DFT results

r²SCAN run on monoclinic hafnium dioxide, tungsten dopant on a hafnium site (W_Hf), net spin 2 μB at charge -2 and 1 μB at charge -3, in a metastable form at charge -3 (remark: one charge is never the lowest (negative U); the same atoms are lower as another defect; one charge would lose its carrier to a band; this method missed its lab check) finished: trap level Et − Ev (2−/3−) = 4.74 eV, trap depth Ec − Et (2−/3−) = -0.16 eV
HSE06 run on 3C-carborundum, boron dopant on a carbon site complexed with a hydrogen interstitial defect (B_C–Hᵢ), in its lowest form at each charge (remark: not checked against measurements) finished: trap level Et − Ev (1+/0) = 0.02 eV, ∂(ε(+1/0) − E_VBM)/∂P = 1 meV/GPa, pressure derivative of the (+1/0) level depth below the conduction-band minimum = -4 meV/GPa